First-principles data

GGA-PBE run on KScCd2F8 (#8) finished: average distance from the Cd site to its 5 nearest neighbors = 2.236 Å
r²SCAN run on Cd2HfSnO6 (C2/m) finished: average distance from the Cd site to its 5 nearest neighbors = 2.329 Å
GGA-PBEsol run on Cd2Sn3O8 (#12) finished: average distance from the Cd site to its 5 nearest neighbors = 2.294 Å